Computed values

With MACE-MPA-0 (machine-learned potential), we obtain for Hf2TiGeO8 (P2) a HfTiO4–HfGeO4 mixing energy (P2/c endmembers as reference) of -2.155 meV atom⁻¹.